Computed values

reaction 1/2 [RhCl(PF3)2]2(g) + 1/3 AlH3(N(CH3)3)(g) → Rh(s) + 1/3 AlCl3(g) + 1/3 N(CH3)3(g) + 2 PF3(g) + 1/2 H2(g) by CCSD(T) with measured sublimation enthalpies → reaction enthalpy at 298 K -0.08 eV
reaction 3 MoO2Br2(g) → Mo(s) + 2 MoOBr3(g) + 2 O2(g) by ωB97M(2) with measured sublimation enthalpies (remark: the same calculation in ωB97M-V missed its lab check) → reaction enthalpy at 298 K 9.68 eV
reaction Ir(MeCp)(cod)(g) + 9/4 CH3OH(g) → Ir(s) + 7 C2H4(g) + 9/4 CO(g), cod: 1,5-cyclooctadiene by CCSD(T) with measured sublimation enthalpies → reaction enthalpy at 298 K 4.20 eV
reaction RuCl2(CO)3(g) + 1/3 Al(CH3)3(g) → Ru(s) + 1/3 AlCl3(g) + CH3Cl(g) + 3 CO(g) by ωB97M-V with measured sublimation enthalpies (remark: this method missed its lab check) → reaction enthalpy at 298 K -0.13 eV